- the gas-phase protolysis Al(CH3CH(CH3)O)(CH3)2 + N2H4 → Al(CH3CH(CH3)O)(NH2NH)(CH3) + CH4: transition-state theory with Eckart tunneling on PW6B95-D3(BJ)//ωB97X-D3(BJ) (remark: the same calculation in ωB97M-V missed its lab check on rates) log₁₀ of the rate coefficient in cm³ molecule⁻¹ s⁻¹ at 100 °C in the high-pressure limit -18.5, log₁₀ of the rate coefficient in cm³ molecule⁻¹ s⁻¹ at 200 °C in the high-pressure limit -17.9, log₁₀ of the rate coefficient in cm³ molecule⁻¹ s⁻¹ at 300 °C in the high-pressure limit -17.4, log₁₀ of the rate coefficient in cm³ molecule⁻¹ s⁻¹ at 400 °C in the high-pressure limit -17.0
- gas-phase ligand exchange Cu(acac)2 + SiH2I2 → Cu(acac)I + SiH2IOC(CH3)(CHC(CH3)(O)), acac: acetylacetonate: transition-state theory with Eckart tunneling on PW6B95-D3(BJ)//ωB97X-D3(BJ) (remark: not checked against measurements; part of the path wasn't followed, so the barrier may be higher) log₁₀ of the rate coefficient in cm³ molecule⁻¹ s⁻¹ at 100 °C in the high-pressure limit -19.5, log₁₀ of the rate coefficient in cm³ molecule⁻¹ s⁻¹ at 200 °C in the high-pressure limit -18.8, log₁₀ of the rate coefficient in cm³ molecule⁻¹ s⁻¹ at 300 °C in the high-pressure limit -18.3, log₁₀ of the rate coefficient in cm³ molecule⁻¹ s⁻¹ at 400 °C in the high-pressure limit -17.9
- ligand-exchange pathway from VOCl3 + Al(C2H5)3 to VO(C2H5)Cl2 + Al(C2H5)2Cl in the gas phase: transition-state theory with Eckart tunneling on PW6B95-D3(BJ)//ωB97X-D3(BJ) (remark: not checked against measurements; a lower saddle may exist; one step's saddle wasn't found in DFT; overstated, as the saddle lies below the reactants) log₁₀ of the rate coefficient in cm³ molecule⁻¹ s⁻¹ at 100 °C in the high-pressure limit -12.3, log₁₀ of the rate coefficient in cm³ molecule⁻¹ s⁻¹ at 200 °C in the high-pressure limit -13.0, log₁₀ of the rate coefficient in cm³ molecule⁻¹ s⁻¹ at 300 °C in the high-pressure limit -13.5, log₁₀ of the rate coefficient in cm³ molecule⁻¹ s⁻¹ at 400 °C in the high-pressure limit -13.8
- gas-phase abstraction Ru(cymene)(chd) + CH3 → Ru(cyclo[CH2CHCHCHCHCH])(cymene) + CH4, chd: 1,3-cyclohexadiene, cymene: p-cymene: transition-state theory with Eckart tunneling on PBE0-D3(BJ)//ωB97X-D3(BJ) (remark: not checked against measurements) log₁₀ of the rate coefficient in cm³ molecule⁻¹ s⁻¹ at 100 °C in the high-pressure limit -15.8, log₁₀ of the rate coefficient in cm³ molecule⁻¹ s⁻¹ at 200 °C in the high-pressure limit -15.4, log₁₀ of the rate coefficient in cm³ molecule⁻¹ s⁻¹ at 300 °C in the high-pressure limit -15.1, log₁₀ of the rate coefficient in cm³ molecule⁻¹ s⁻¹ at 400 °C in the high-pressure limit -14.8
- protolysis of cyclopentadienyl(nitrosyl)nickel by HCOOH in the gas phase, giving Ni(HCOO)(NO) and cyclopentadiene: transition-state theory with Eckart tunneling on ωB97M-V//ωB97X-D3(BJ) (remark: this method missed its lab check on rates; spin-contaminated; part of the path wasn't followed, so the barrier may be higher) log₁₀ of the rate coefficient in cm³ molecule⁻¹ s⁻¹ at 100 °C in the high-pressure limit -23.4, log₁₀ of the rate coefficient in cm³ molecule⁻¹ s⁻¹ at 200 °C in the high-pressure limit -21.3, log₁₀ of the rate coefficient in cm³ molecule⁻¹ s⁻¹ at 300 °C in the high-pressure limit -19.8, log₁₀ of the rate coefficient in cm³ molecule⁻¹ s⁻¹ at 400 °C in the high-pressure limit -18.8
- protonolysis reaction SnCl2I2(g) + HI(g) → SnClI3(g) + HCl(g): transition-state theory with Eckart tunneling on ωB97M-V//ωB97X-D3(BJ) (remark: this method missed its lab check on rates) log₁₀ of the rate coefficient in cm³ molecule⁻¹ s⁻¹ at 100 °C in the high-pressure limit -25.3, log₁₀ of the rate coefficient in cm³ molecule⁻¹ s⁻¹ at 200 °C in the high-pressure limit -22.9, log₁₀ of the rate coefficient in cm³ molecule⁻¹ s⁻¹ at 300 °C in the high-pressure limit -21.3, log₁₀ of the rate coefficient in cm³ molecule⁻¹ s⁻¹ at 400 °C in the high-pressure limit -20.1
- ligand-exchange pathway from RuCl4 + SiH2I2 to RuCl3I + SiH2ClI in the gas phase: transition-state theory with Eckart tunneling on PW6B95-D3(BJ)//ωB97X-D3(BJ) (remark: not checked against measurements; a ground state's spin is unsure; part of the path wasn't followed, so the barrier may be higher) log₁₀ of the rate coefficient in cm³ molecule⁻¹ s⁻¹ at 100 °C in the high-pressure limit -23.0, log₁₀ of the rate coefficient in cm³ molecule⁻¹ s⁻¹ at 200 °C in the high-pressure limit -21.3, log₁₀ of the rate coefficient in cm³ molecule⁻¹ s⁻¹ at 300 °C in the high-pressure limit -20.1, log₁₀ of the rate coefficient in cm³ molecule⁻¹ s⁻¹ at 400 °C in the high-pressure limit -19.3
- protonolysis reaction NbCl5(g) + CH3CH2OH(g) → Nb(CH3CH2O)Cl4(g) + HCl(g): transition-state theory with Eckart tunneling on r²SCAN-D4//ωB97X-D3(BJ) (remark: the same calculation in ωB97M-V missed its lab check on rates; overstated, as the saddle lies below the reactants) log₁₀ of the rate coefficient in cm³ molecule⁻¹ s⁻¹ at 100 °C in the high-pressure limit -12.4, log₁₀ of the rate coefficient in cm³ molecule⁻¹ s⁻¹ at 200 °C in the high-pressure limit -12.9, log₁₀ of the rate coefficient in cm³ molecule⁻¹ s⁻¹ at 300 °C in the high-pressure limit -13.1, log₁₀ of the rate coefficient in cm³ molecule⁻¹ s⁻¹ at 400 °C in the high-pressure limit -13.3